Formula; Space group; Case; Functional; Result; experimental value
CaCoH3; Pm-3m; transition: Néel; r²SCAN linear response; "Weiss constant θ from linear-response Jij -1058 K; spin-wave bandwidth (linear response) 239 meV; magnon velocity from linear response 70.2 km/s"; -
inverse Heusler Fe2RhSi; -; transition: Curie; PBE linear response; "Weiss constant θ from linear-response Jij 1055 K; spin-wave bandwidth (linear response) 626 meV; spin-wave stiffness D from linear response 509 meV Å²"; -
tetragonal KCoO2; I-42d; transition: Néel; PBE+U linear response; "Weiss constant θ from linear-response Jij -1016 K; spin-wave bandwidth (linear response) 161 meV; magnon velocity from linear response 48.1 km/s"; -
half-Heusler MnPtSb; -; transition: Curie; PBE linear response; "Weiss constant θ from linear-response Jij 964 K; spin-wave bandwidth (linear response) 158 meV"; Curie-Weiss temperature 670 K